First-principles data

The reaction SiHCl* → Si* + HCl(g) (elimination from an adsorbed fragment; the group's Cl leaves with one of its own H atoms) bridging the two atoms of one dimer (Si and Si) on Si(001) 2×1 surface without co-adsorbates (surface supercell of 2.36 nm²) was studied in HSE06-D3(BJ)//r2SCAN+rVV10 (remark: not checked against measurements; a structure isn't fully relaxed; the path was followed in a higher electronic state; the products lie above the transition state; the saddle covers only part of the step), where its forward activation energy equals 0.82 eV.

Within LAK on r2SCAN geometries, 4H-SiC (P63mc) with O on 1.56% of the Si sites (7.6×10²⁰ cm⁻³) (periodic array of neutral dopants, site beside 4 C (hexagonal), at the undoped r2SCAN lattice, site symmetry m, no spin-orbit coupling) (remark: not checked against measurements; another form is close in energy, and other methods may prefer it) is found to have a total magnetic moment per dopant of 2 μB, an O local moment of 0.13 μB and a magnetic moment on the atoms neighboring O of 0.81 μB.

the elementary step Mo(PF₃)₆* → Mo(PF₃)₅* + PF₃* on Mo(110) at an N precoverage of 4.6 nm⁻² (A = 1.75 nm²) was studied in harmonic transition-state theory on RPBE//rev-vdW-DF2 (remark: the layer rearranges into a higher form than its reference, and a lower one may exist; the search may have missed a lower arrangement of the layer; only an estimate, as no saddle converged), where its log10(sr) at 300 °C, with sr the reactive sticking coefficient without blocking by the layer equals -33.3.

Within PBE0-D3(BJ)/SMD//B3LYP-D4 with 12 explicit outer waters, the aqueous equilibrium [Ce(C2H5NO2)(OH)(H2O)5]³⁺ ⇌ [CeO(C2H5NO2)(H2O)5]²⁺ + H⁺ (ligand, in any protonation state: glycinate) (remark: the same calculation in ωB97M-V/SMD missed its lab check; the method's mean absolute error on like measurements is 2.2 log units; a species may have a lower form) is found to have a dissociation constant (pKa, 25 °C) of -2.5.

the reaction Co(acac)3* + H* → Co(acac)2* + Hacac* on Co/Si-terminated CoSi(100) precovered with 10.2 H per nm² (1.56 nm² cell, Hacac: acetylacetone (enol), acac: acetylacetonate) was studied in RPBE//rev-vdW-DF2 (remark: the barrier may be too low, as DFT didn't follow the whole path; DFT didn't follow the whole path), where its barrier height from the separately adsorbed reactants equals 2.83 eV.

Within r2SCAN, an O atom (bonded to 2 Ga and 1 Zn; 3.02 Å from the defect) at interstitial H (charge -1; as a hydroxyl; nearest metals Zn at 2.5 Å, Ga at 2.5 Å, Zn at 2.6 Å, Ga at 2.7 Å and Zn at 2.8 Å) in amorphous In-Ga-Zn oxide (In:Ga:Zn = 1:1:2) (remark: such values missed their lab check; a learned potential made the glass; metals trap two of the electrons, and in HSE06 such forms are almost never as stable as charge +1; includes a lasting rearrangement of the glass) is found to have a nuclear quadrupole coupling constant C_Q of ¹⁷O of 3.62 MHz and an asymmetry parameter η of the electric field gradient tensor of 0.62.

The point defect Iᵢ in Ni (space group Fm3̄m, #225) (ferromagnetic, most stable site, I takes a site of Ni and pushes that atom out, I next to 12 Ni, host Ni displaced off the lattice sites, I taken from HI with release of H2) was studied in RPBE (remark: not checked against measurements; the lowest interstitial has a host atom off its site, which may take a high barrier to reach; in the undisturbed crystal it would dissolve less, bind to vacancies more strongly and perhaps move faster; the small cell strains the interstitial, raising its energy), where its heat of solution without zero-point correction equals 6.82 eV and its zero-point-corrected energy of solution ΔE_sol equals 6.84 eV.

Within HSE06, the point defect Ru_Ga in ordered Ga₀.₇₅Al₀.₂₅P (space group P4̄3m, #215) (alloy with ordered site occupancies) (remark: less sure for a partly filled d or f shell) is found to have a (0/+) donor level above the valence band of 0.85 eV, a (0/+) donor level below the conduction band of 1.44 eV, a (-/0) acceptor level above the valence band of 1.47 eV and a (-/0) acceptor level below the conduction band of 0.82 eV.

N on O's site next to interstitial H in α-quartz SiO2 (space group P3221) (net spin 1 μB at charge -1 and 0 μB at charge -2, in a metastable form at charge -2) was studied in DD-r2SCAN (remark: one charge is never the lowest (negative U); the pair isn't bound at some charges; one vibration describes it poorly; from an extrapolated curve; such values missed their lab check), where its Huang–Rhys factor for lattice relaxation after the charge-state change -1 → -2, evaluated in charge state -2 equals 80.

V_O-Si_Hf in baddeleyite-type HfO₂ (O site in a shell of 3 Hf, mean radius 2.08 Å, charge states +2 and +1 with net moments of 0 μB and 1 μB respectively) was studied in r2SCAN (remark: one charge is never the lowest (negative U); this method missed its lab check), where its (+/2+) double donor level above the valence band equals 3.45 eV and its (+/2+) double donor level below the conduction band equals 1.13 eV.

Within HSE06 on r2SCAN+rVV10 geometries, monolayer GaSe-type AlSe on a polar monolayer of CuInP2Se6 (√3×√3 on 1×1 cells, rotated by 30°, the polar layer strained to fit, the polar layer's dipole towards GaSe-type AlSe, which lies on its side with the Cu) (remark: not checked against measurements) is found to have a calculated band gap of 2.02 eV.

Within PW6B95-D3(BJ)//ωB97X-D3(BJ), the product complex of the gas-phase protolysis Nb((CH3)3CN)(N(CH3)2)3 + CH3CH(CH3)OH → Nb(CH3CH(CH3)O)((CH3)3CN)(N(CH3)2)2 + HN(CH3)2 (2S+1 = 1) (remark: not checked against measurements) is found to have a H(298 K) − ΣH(free reactants, 298 K) of -107.9 kJ mol⁻¹.

Within ωB97M-V/SMD//B3LYP-D4, the aqueous cleavage of the Si-Si bond of SiH2(NH2)-SiH3 (a cluster model of silicon-rich nitride) by water (3 additional explicit water molecules, pure water, associative mechanism) (remark: this method missed its lab check) is found to have a ΔG of the reactant complex vs. separated reactants (25 °C) of 15.8 kJ mol⁻¹, a G(TS1) − ΣG(isolated reactants) at 25 °C (Si–O bond formation and 4 H transfers) of 71.7 kJ mol⁻¹, a ΔG(INT1, adduct) at 25 °C relative to separated reactants of -9.9 kJ mol⁻¹, a free energy of the second transition state (Si–Si bond breaking) with respect to the isolated reactants at 25 °C of 58.5 kJ mol⁻¹, a Gibbs free energy of the second intermediate (bond cleaved, new group on the central atom) relative to the separated reactants at 25 °C of 47.7 kJ mol⁻¹ and a Gibbs energy ΔG of the post-reactive complex relative to the reactants at infinite separation (25 °C) of -110.9 kJ mol⁻¹.

the breaking of the Si-Ge bond in a cluster model of SiGe, SiH₂(GeH₃)-GeH₃, on reaction with HF in the aqueous phase (without additional explicit water molecules, etchant 1 mol L⁻¹, direct path (no adduct)) was studied in r2SCAN-D4/SMD//B3LYP-D4 (remark: this method missed its lab check; ωB97M-V's barriers for Ge and SiGe are far above those from measured etch rates), where its ΔG‡ at 25 °C (maximum rise in G from the reactants or any prior minimum) equals 174.1 kJ mol⁻¹ and its log10 of the Eyring rate constant per bond (s⁻¹) at 25 °C and 1 M etchant equals -17.7.

Within HSE06, Hᵢ-Al_Y in cubic Y₂O₃ (charge +2, spin 1/2, on the Y site with 6 O at a mean 2.28 Å, about C1 symmetry, nucleus: O with 4 Y at 2.23 to 2.38 Å, 2.75 Å from the atom with the most spin) (remark: the sign means little, as η is near 1) is found to have a ¹⁷O quadrupole coupling constant of -1.12 MHz and a ηQ of 1.

gaseous Fe(CO)3(NCMe) (name: (acetonitrile)tricarbonyliron) was studied in binary-encounter-Bethe (BEB) theory on G0W0 levels//ωB97X-D3(BJ) (remark: not checked against measurements), where its total electron ionization cross section at 50 eV equals 18.5 Å², its total electron ionization cross section at 70 eV equals 20.4 Å², its total electron ionization cross section at 100 eV equals 20.7 Å², its total electron ionization cross section at 200 eV equals 17.8 Å², its total electron ionization cross section at 500 eV equals 11.3 Å² and its total electron ionization cross section at 1000 eV equals 7.05 Å².